Simulation summary

PET-OMat-S (machine-learned potential) gives Ge2SbGaSe5 in P3m1 (remark: doubtful: it includes the strain energy of another functional's geometry) a ΔEf of -0.27 eV per atom.
PBEsol+U gives MnO in R-3m, #166 a largest local spin magnetic moment μ_spin of 4.506 Bohr magnetons. Experiment gives it an ordered moment of 4.7 μB (NaCl type, rhombohedrally distorted, for Mn).